Simulation summary

compound; space group; system; theory; result
W5Mn3; P4/mmm; -; PET-OMat-S (machine-learned potential); V/N 14.4 Å^3/atom
triclinic C12H10Cl2ZnN2O4; P-1; +3% uniaxial deformation along [100], cell otherwise fixed; HSE06+D3; "average nearest-neighbor distance 1.254 Å; shortest O nearest-neighbour distance 1.013 Å; distance from oxygen to the furthest atom in its first coordination sphere 1.235 Å"